Computed values

formula  symmetry  method  result
Ca2Ge3Rh4Sb  P-4m2  r2SCAN meta-GGA  elastic constant (C11) 166 GPa; elastic constant (C12) 91.8 GPa; elastic constant (C13) 105 GPa; elastic constant (C33) 169 GPa; elastic constant (C44) 37.3 GPa; elastic constant (C66) 49.3 GPa
dirubidium chromate  Pnma  r2SCAN meta-GGA  elastic constant (C44) 10.1 GPa; elastic constant (C55) 16.3 GPa; elastic constant (C66) 14.4 GPa
O6VY3  Cmc2_1  r2SCAN+U  elastic constant (C44) 56.2 GPa; elastic constant (C55) 60.0 GPa; elastic constant (C66) 46.7 GPa
Y2CuAu  Amm2  r2SCAN meta-GGA  elastic constant (C44) 2.1 GPa; elastic constant (C55) 27.7 GPa; elastic constant (C66) 39.8 GPa
CuPd4Ti  C2/m  r2SCAN meta-GGA  elastic constant (C11) 223 GPa; elastic constant (C12) 175 GPa; elastic constant (C13) 118 GPa; elastic constant (C22) 222 GPa; elastic constant (C23) 159 GPa; elastic constant (C33) 271 GPa
Cu2RuY4Zn  R-3m  r2SCAN meta-GGA  elastic constant (C11) 128 GPa; elastic constant (C12) 60.6 GPa; elastic constant (C13) 53.2 GPa; elastic constant (C33) 138 GPa; elastic constant (C44) 34.2 GPa; elastic constant (C14) -1.0 GPa
ZrCu3Zn9  C2/m  r2SCAN meta-GGA  elastic constant (C46) 0.3 GPa
Cd2Sn2SbP3  C2  r2SCAN+rVV10  elastic constant (C11) 97.6 GPa; elastic constant (C12) 48.2 GPa; elastic constant (C13) 35.9 GPa; elastic constant (C22) 82.2 GPa; elastic constant (C23) 47.8 GPa; elastic constant (C33) 97.3 GPa